crystal  symmetry  case  functional  remark  result
Mg₁₁NiO₁₂  P4/mmm  -  r2SCAN+U  -  largest atomic moment 1.65 μB; magnetisation 0.00 T; lead of parallel spins over the best other order -115 meV per magnetic atom
Cu2MgIn2S5  Cm  (20-1) surface  r²SCAN  -  surface energy 0.6 J/m²
Y₃SnB  Pm-3m  -  PBEsol  -  density 5.40 g/cm³; energy above competing phases 94 meV/atom; states at Fermi level 0.31 per eV per atom
(100)-oriented Al₂O surface  Fmmm  -  r2SCAN+rVV10  perhaps lowered by a distortion  surface energy 0.6 J/m²
Cs₃InSbAs  Ima2  -  r2SCAN+rVV10  -  formation energy -0.6 eV per atom
Li₂Sn₂Te₃  R-3m  -  r2SCANh  -  electronic permittivity 14.26; lowest optical vibration at Γ -15 cm⁻¹; highest vibration at Γ, with the longitudinal shift 326 cm⁻¹
K4PbGe3  I-4  -  r²SCAN  -  bulk modulus 16 GPa
Bi₂Hg₄TaO₃F₇  Pc  -  r2SCAN+rVV10  -  density 9.89 g/cm³; energy above competing phases 48 meV/atom; cohesive energy 3.88 eV/atom; states at Fermi level 0.06 per eV per atom
Mn₄Rh₃O₁₄  P4₂/mnm  -  r2SCAN+U  -  density 6.09 g/cm³; states at Fermi level 0.243 per eV per atom
K₂(CO₂)(C₂O₄)  C2/c  -  HSE06  -  theoretical least direct gap 5.46 eV; density 1.70 g/cm³; energy above competing phases 66 meV/atom
SrIr₂O₇  Imma  -  r²SCAN  -  largest atomic moment 0.67 μB; magnetisation 0.17 T; size of the spin polarisation at Fermi level 3 %; lead of parallel spins over the best other order 20 meV per magnetic atom
Hf₇Ge₂N₁₀  P-3m1  -  r2SCAN, for the best-conducting or the mean polarisation  -  energy of the lowest plasmon for the best-conducting or the mean polarisation 2.79 eV
Cd₂ZnAs₆  F222  temperature: 900, bands: hse06, carriers: holes, doping: 19  strained cells' levels (r2SCAN, without spin-orbit coupling)  -  holes' deformation potential 0.5 eV
K₂Ge₂O₃  I2₁3  -  r2SCAN+rVV10  -  volume 18 Å³ per atom
LaNiAsO₆  P6₃22  -  r²SCAN  -  mean linear thermal expansion at 300 K in the full quasi-harmonic approximation by r2SCAN 4.3 10⁻⁶/K; share of the positive part of the expansion at 300 K that modes with a negative Grüneisen parameter cancel, by r2SCAN 4 %; ratio of the lattice thermal conductivity to the linear expansion at 300 K in r2SCAN 3.33 MW/m
Mg8CuAg7Sb8  F-43m  (110) surface  r2SCAN+rVV10  -  surface energy 0.8 J/m²